The reaction Ru(tmm)(CO)3 → Ru(tmm)(CO)2* + CO* (Ru(tmm)(CO)3 = tricarbonyl(trimethylenemethane)ruthenium) at a full inhibitor layer of 1-octanethiol (bound by OctSH → C8H17S* + ½ H2; 5.6 per nm²), less one molecule per cell, on bare TiN(100) (1.78 nm² cell) was studied in r2SCAN+rVV10 (remark: not checked against measurements; a higher saddle may lie on the way; from a constrained structure, not a true saddle; the reference layer relaxed to a lower form), where its transition-state level, with the zero of energy at the separated reactants equals 2.02 eV and its inhibitor-induced shift in transition-state energy (inhibited minus uninhibited surface, each at its best site) equals 2.79 eV. The reaction C11H26NSi* + H2O → C11H27NOSi + H* at a full inhibitor layer of (dimethylamino)dimethyl(octyl)silane (bound by SiMe2(nOct)(NMe2) → SiC11H26N* + CH3*; 1.3 per nm²) on bare (110) face of tungsten (cell footprint 1.48 nm², gas pressure set to 10 Pa) was studied in transition-state theory on rev-vdW-DF2//r2SCAN+rVV10 (remark: r2SCAN+rVV10 missed its lab check on layers' densities and losses; crowded by its periodic images; the adsorbed and transition states count from slightly different forms of the surface; the loss may only thin the layer; the reference surface relaxed to a lower form), where its log10 of the site-normalized net reaction rate in s⁻¹ at 150 °C, with competing channels neglected equals -11.6, its log10 of the site-normalized net reaction rate in s⁻¹ at 250 °C, with competing channels neglected equals -9.2, its log10 of the site-normalized net reaction rate in s⁻¹ at 350 °C, with competing channels neglected equals -7.5 and its log10 of the site-normalized net reaction rate in s⁻¹ at 450 °C, with competing channels neglected equals -6.3. Within r2SCAN+rVV10, the reaction O-H* + Hf(OiPr)4 → O-Hf(OiPr)3* + iPrOH (Hf(OiPr)4 = tetraisopropoxohafnium) at a full inhibitor layer of bis(dimethylamino)dimethylsilane (bound by SiMe2(NMe2)2 + H* → SiC4H12N* + C2H7N; 1.7 per nm²), less one molecule per cell, on amorphous HfO₂ surface with an OH density of 6.7 nm⁻² (1.19 nm² supercell) (remark: not checked against measurements; one patch of a glass that a learned potential made) is found to have a transition-state level, with the zero of energy at the separated reactants of -1.51 eV, an inhibitor-induced shift in transition-state energy (inhibited minus uninhibited surface, each at its best site) of 1.17 eV, a ΔE_r for forming the adsorbed products from the non-interacting reactants of -2.16 eV and a ΔE_rxn (separated reactants → separated products) of -1.37 eV. The reaction O-H* + CCTBA → O-Co2(CO)6(C6H10·H)* (CCTBA = dicobalt hexacarbonyl tert-butylacetylene) at a full inhibitor layer of (dimethylamino)trimethylsilane (bound by SiMe3(NMe2) + H* → SiC3H9* + C2H7N; 2.8 per nm²), less one molecule per cell, on amorphous SiO₂ surface with an OH density of 4.1 nm⁻² (1.45 nm² supercell) was studied in ωB97M-V//r2SCAN+rVV10 (remark: not checked against measurements; its electronic state is in doubt; one patch of a glass that a learned potential made; the slab has a lower form), where its ΔE_r for forming the adsorbed products from the non-interacting reactants equals 0.74 eV. Within r2SCAN+rVV10, the reaction Ru(EtCp)2 → C14H17Ru* + H* (by C-H scission; Ru(EtCp)2 = bis(ethylcyclopentadienyl)ruthenium) at a full inhibitor layer of butyl(dimethylamino)dimethylsilane (bound by SiMe2(nBu)(NMe2) → SiC8H20N* + ½ H2; 1.9 per nm²), less one molecule per cell, on bare Ru(0001) (1.57 nm² cell) (remark: not checked against measurements; the inhibitors move aside, over an unknown barrier) is found to have a ΔE_r for forming the adsorbed products from the non-interacting reactants of -2.87 eV.